We ran r2SCAN+SOC on hole-type charge carriers in trigonal Ge2Sb2Te5 (remark: The undoped crystal's own electrons and holes change the coefficient by 10 μV/K or more up to 10¹⁸ per cm³ at 300 K, up to 10¹⁹ at 600 K and up to 10²⁰ at 900 K, and the second set's often at heavier doping and lower temperature too. Those values hang on the gap, and on giving electrons and holes the same relaxation time. r2SCAN usually makes a gap too narrow. HSE06 gives these bands a gap of 0.25 eV) and found that its highest power factor over relaxation time (300 K) is 23 ×10¹⁰ W/(m K² s), its highest power factor over relaxation time (600 K) is 54 ×10¹⁰ W/(m K² s) and its highest power factor over relaxation time (900 K) is 76 ×10¹⁰ W/(m K² s).

In experiments on Eu2Pb (Pnma), the Néel temperature is 42 K (PbCl2 type, upper of two susceptibility peaks, other at 32 K) and the Curie-Weiss temperature is -7 K (PbCl2 type). We ran r2SCAN+U on Eu2Pb (Pnma) and found that its Neel temperature is 120 K, its mean field temperature is 166 K, its Curie Weiss temperature is -7.3 K and its magnon bandwidth is 20 meV.

We ran r2SCAN+SOC on electrons in Ba3Sr2Si2N6 (C2/c) and found that its Seebeck coefficient at 300 K (doping 1e+21 per cm³) is -23 μV/K.

When Al3Fe2Mn (Pmmm) is calculated with DFT (r2SCAN) (remark: metallic, and in good metals electrons carry most of the heat), the bulk over shear modulus is 1.70, the longitudinal sound speed is 6.57 km/s, the transverse sound speed is 3.77 km/s, the mean sound speed is 4.19 km/s, the Debye temperature is 529 K and the minimum lattice thermal conductivity is 1.4 W/(m K).

We ran DFT (r2SCAN) on PdRu2Sc3 (P4/mmm) and found that its lowest plasmon is 10.79 eV.

When IrMgY2O6 (R3) is calculated with DFT (r2SCAN), the field gradient Vzz (Ir) is -29.6 ×10²¹ V/m² and the field gradient's asymmetry (Ir) is 0.12.

When single-layer BiOI on an Al(111) electrode is calculated with r2SCAN+rVV10 with HSE06 band edges (remark: this method failed a lab check: a barrier's change between two contacts, against spectra), the electron barrier is -0.467 eV.

When LaVSi (P4/nmm) is calculated with DFT (r2SCAN), the field gradient Vzz (La) is -4.35 ×10²¹ V/m², the field gradient's asymmetry (La) is 0.08, the quadrupole coupling size (La) is 21.7 MHz, the highest NQR line (La) is 4.64 MHz, the field gradient Vzz (V) is 1.05 ×10²¹ V/m² and the field gradient's asymmetry (V) is 0.05.

We ran r2SCAN with HSE06 band edges on interstitial Cr in bixbyite In2O3 (Ia-3) (remark: further charges may be stable) and found that its emission width at 300 K (electron capture at charge +4) is 0.65 eV.

When Ga5FeY (P4/mmm) is calculated with r2SCAN+SOC, the orbital moments (spins along c, Fe) is 0.045 μB and the orbital moments (spins along a, Fe) is 0.057 μB.

When IrBr2Cl2 (P2/m) is calculated with r2SCAN+rVV10, the sizes of spin moments (with spin-orbit coupling, Ir) is 0.08 μB.

We ran DFT (r2SCAN) on Rh3CoLa8 (R-3m) and found that its spin polarisation of current is 1 %.

We ran r2SCAN+SOC on CoFeHfB2 (I-4m2) and found that its orbital moments (spins along c, Fe) is 0.031 μB, its orbital moments (spins along c, B) is 0.001 μB and its orbital moments (spins along a, B) is -0.003 μB.

When Sn2Cr (Fddd) is calculated with r2SCAN+SOC, the orbital moments (spins along [0 1 −0.95], Cr) is -0.012 μB and the orbital moments (spins along a, Cr) is -0.013 μB.

We ran r2SCAN+SOC on RuFeMn6 (Cmmm) and found that its orbital moments (spins along b, Fe) is 0.048 μB, its orbital moments (spins along b, Ru) is 0.004 μB, its orbital moments (spins along c, Fe) is 0.048 μB and its orbital moments (spins along c, Ru) is 0.005 μB.

When mobile electrons in Ge3As2Te6 (R3m) is calculated with HSE06+SOC, the highest power factor over relaxation time (300 K) is 13 ×10¹⁰ W/(m K² s), the highest power factor over relaxation time (600 K) is 15 ×10¹⁰ W/(m K² s) and the highest power factor over relaxation time (900 K) is 19 ×10¹⁰ W/(m K² s).

Experimentally, Fe2B (I4/mcm) has a magnetic anisotropy constant of -0.43 MJ/m³ (tetragonal, 293 K). When CuAl2-type Fe2B is calculated with r2SCAN+SOC, the magnetic anisotropy constant is 0.13 MJ/m³ and the magnetic anisotropy energy is 0.011 meV per magnetic atom.

When promethium replacing barium in ZnBaAsF (P4/nmm) (optimal growth conditions for forming the defect) is calculated with r2SCAN with HSE06 band edges (remark: further charges may be stable), the formation energy with Fermi level at valence band top (charge +1) is -0.22 eV and the formation energy with Fermi level at valence band top (charge 0) is 0.77 eV.

When hole-type charge carriers in ordered Sn0.5Ge0.5Te (Pnma) is calculated with HSE06+SOC, the Seebeck coefficient at 600 K (doping 1e+18 per cm³) is 184 μV/K, the Seebeck coefficient at 600 K (doping 1e+19 per cm³) is 378 μV/K, the Seebeck coefficient at 600 K (doping 1e+20 per cm³) is 197 μV/K and the Seebeck coefficient at 600 K (doping 1e+21 per cm³) is 61 μV/K.

When SmKTe2 (R-3m) is calculated with hybrid DFT (HSE06), the undoped Seebeck coefficient with scattering by density of states (900 K) is 6 μV/K.

We ran r2SCAN with HSE06 band edges on tungsten replacing silicon in 3C-SiC (F-43m) (optimal growth conditions for forming the defect) and found that its formation energy with Fermi level at valence band top (charge +2) is 1.14 eV.

We ran HSE06 with a spin-orbit shift on Bi2Te3 on ZrS2 and found that its theoretical lower sheet's gap is 1.981 eV and its theoretical upper sheet's gap is 0.439 eV.

We ran r2SCAN+rVV10 with HSE06 band edges on R3c BiAlO3(11-20) on P63/mmc MoS2(0001) (remark: this method missed its lab check) and found that its conduction offset (film less substrate) is 0.32 eV.

We ran r2SCAN+rVV10 on YO(NO3) (Pcca) (at 300 K) and found that its four phonon percent of heat carrying phonons scattering is 10 and its tunnelling percent of conductivity is 10.